DFT results

At the RPBE level, a single Mn atom adsorbed on Mg(0001) (remark: the same calculation in r2SCAN+rVV10 missed its lab check on metal adatoms) shows an adsorption energy from the free atom (negative if bound) of -1.245 eV.
According to r²SCAN+rVV10, a single Ta adatom on monolayer h-BN under 3% of biaxial tension (remark: this method missed its lab check on metal adatoms) has an adsorption energy from the free atom (negative if bound) of -1.014 eV.
According to r²SCAN+rVV10, a single Sn adatom on Cu(100) (remark: this method missed its lab check on metal adatoms) has an adsorption energy from the free atom (negative if bound) of -4.024 eV.
According to r²SCAN+rVV10, a single N adatom on Ni(100) (remark: not checked against measurements) has an adsorption energy from the free atom (negative if bound) of -5.984 eV.